DFT results

Formula; System; Method; Remark; Reaction energy to the adsorbed products, relative to the separated reactants [eV]; Overall reaction energy, separated reactants to separated products [eV]
non-crystalline SiO2 with 4.1 surface OH groups per square nanometer; "reaction [C2H2N3]* + Hf(NMe2)4 → NMe2* + [C2H2N3]Hf(NMe2)3 (Hf(NMe2)4 = tetrakis(dimethylamido)hafnium) at a full inhibitor layer of 1,2,4-triazole (bound by triazole + OH* → C2H2N3* + H2O; 3.4 per nm²), A = 1.45 nm² per cell"; optB88-vdW//r2SCAN+rVV10; "not checked against measurements; one patch of a glass that a learned potential made; the slab has a lower form"; -1.99; -0.73